Computed values

crystal; space group; theory; remark; effective electron mass m_n* in the direction of lowest mass [mₑ]; heaviest principal electron mass [mₑ]
Sr2NiUO6; P21/c; r²SCAN+U+rVV10; or more; 50.00; 50